optB88-vdW//r2SCAN+rVV10 predicts that MoCl5 adsorbed on a full inhibitor layer of (dimethylamino)trimethylsilane (bound by SiMe3(NMe2) → SiC5H14N* + ½ H2; 2.0 per nm²), less one molecule per cell, on bare W(110) (1.48 nm² cell) (remark: not checked against measurements) has a non-dissociative adsorption energy (negative if bound) of -6.77 eV.
optB88-vdW//r2SCAN+rVV10 gives MoO2Cl2 adsorbed on a full inhibitor layer of butanoic acid (bound by nPrCOOH → C4H7O* + O* + ½ H2; 3.9 per nm²) on bare Mo(110) (1.54 nm² cell) (remark: not checked against measurements; it binds more strongly between the inhibitors; the inhibitors move aside, over an unknown barrier) a non-dissociative adsorption energy (negative if bound) of -1.16 eV.
HSE06-D3(BJ)//r2SCAN+rVV10 gives pentakis(dimethylamido)tantalum adsorbed on a full inhibitor layer of (dimethylamino)trimethylsilane (bound by SiMe3(NMe2) + H* → SiC3H9* + C2H7N; 2.8 per nm²) on amorphous SiO2 with 4.1 OH per nm² (1.45 nm² cell) (remark: not checked against measurements; one patch of a glass that a learned potential made; the slab has a lower form) a non-dissociative adsorption energy (negative if bound) of -0.72 eV.
optB88-vdW//r2SCAN+rVV10 gives tricarbonyl(trimethylenemethane)ruthenium adsorbed on a full inhibitor layer of 3-hexyne (bound by hexyne → C6H9* + ½ H2; 3.2 per nm²) on clean (0001) surface of ruthenium (1.57 nm² surface unit cell) (remark: not checked against measurements) a non-dissociative adsorption energy (negative if bound) of -0.52 eV.
ωB97M-V//r2SCAN+rVV10 predicts that trimethylaluminium adsorbed on a-Al2O3 (7.2 OH/nm²) (1.11 nm² surface unit cell) (remark: not checked against measurements; includes a surface proton's move; one patch of a glass that a learned potential made; the slab has a lower form) has a non-dissociative adsorption energy (negative if bound) of -1.89 eV.
optB88-vdW//r2SCAN+rVV10 gives MoCl5 adsorbed on a full inhibitor layer of butylphosphonic acid (bound by BuPO3H2 + H* → PC4H10O3* + H2; 5.1 per nm²) on H-capped silicon (100)-(2×1) surface, one H on each atom of the dimers (1.18 nm² surface unit cell) (remark: not checked against measurements) a non-dissociative adsorption energy (negative if bound) of -0.82 eV.
r2SCAN+rVV10 predicts that MoCl5 adsorbed on a full inhibitor layer of CF3COOH (bound by CF3COOH + NH2* → C2O2F3* + NH3; 3.4 per nm²), less one molecule per cell, on amorphous Si3N4 film surface with NH2 and NH site densities of 4.3 and 4.3 nm⁻², respectively (1.16 nm² surface unit cell) (remark: not checked against measurements; one patch of a glass that a learned potential made; the slab has a lower form) has a non-dissociative adsorption energy (negative if bound) of -1.12 eV.
r2SCAN+rVV10 gives tetrakis(ethylmethylamido)hafnium adsorbed on a full inhibitor layer of bis(dimethylamino)dimethylsilane (bound by SiMe2(NMe2)2 + H* → SiC4H12N* + C2H7N; 1.7 per nm²), less one molecule per cell, on amorphous HfO2 with 6.7 OH per nm² (1.19 nm² cell) (remark: not checked against measurements; crowded by its periodic images; one patch of a glass that a learned potential made) a non-dissociative adsorption energy (negative if bound) of -1.51 eV.
RPBE//r2SCAN+rVV10 predicts that (1-ethyl-1,4-cyclohexadiene)(ethylbenzene)ruthenium adsorbed on pristine TiN(100) (1.16 nm² surface unit cell) (remark: not checked against measurements; a lower, reacted state exists; crowded by its periodic images) has a non-dissociative adsorption energy (negative if bound) of 0.60 eV.
HSE06-D3(BJ)//r2SCAN+rVV10 gives tricarbonyl(trimethylenemethane)ruthenium adsorbed on a full inhibitor layer of acetic acid (bound by AcOH + OH* → C2H3O2* + H2O; 3.9 per nm²), less one molecule per cell, on a-Ta2O5 (4.7 OH/nm²) (1.27 nm² surface unit cell) (remark: not checked against measurements; one patch of a glass that a learned potential made; the slab has a lower form) a non-dissociative adsorption energy (negative if bound) of -1.25 eV.
optB88-vdW//r2SCAN+rVV10 gives tricarbonyl(trimethylenemethane)ruthenium adsorbed on a full inhibitor layer of benzotriazole (bound by benzotriazole → C6H4N3* + ½ H2; 4.7 per nm²), less one molecule per cell, on bare Cu(111) (1.48 nm² cell) (remark: not checked against measurements) a non-dissociative adsorption energy (negative if bound) of -0.74 eV.
r2SCAN+rVV10 predicts that tricarbonyl(trimethylenemethane)ruthenium adsorbed on a full inhibitor layer of (dimethylamino)trimethylsilane (bound by SiMe3(NMe2) + H* → SiC3H9* + C2H7N; 3.0 per nm²), less one molecule per cell, on hydroxylated m-ZrO2(-111) slab carrying 4.5 bridging OH per nm² (1.33 nm² surface unit cell) (remark: not checked against measurements) has a non-dissociative adsorption energy (negative if bound) of -0.81 eV.